Computed values

Q: What does PBEsol give for ThCs2IBr5 (Cm)?
A: The volume is 39.3 Å³/atom.